First-principles data

Compound	Method	Result
Fm-3m Pd(111) grown on P3₁21 GaPO₄(0001)	r2SCAN+rVV10	minimum interfacial distance 2.08 angstrom
Pm-3m ThTe(110) on Pm-3m Ca3PN(110)	r2SCAN+rVV10	minimum interfacial distance 2.13 angstrom; interface dipole barrier 1.56 eV
R-3m Pt3Te4(0001) on Pnma BaCu2S2(101)	r2SCAN+rVV10	minimum interfacial distance 2.68 angstrom; interface dipole barrier 0.284 eV
P4/mmm CoPt(100) on Fm-3m ZrO2(110)	r2SCAN+rVV10	minimum interfacial distance 1.93 angstrom; interface dipole barrier 1.31 eV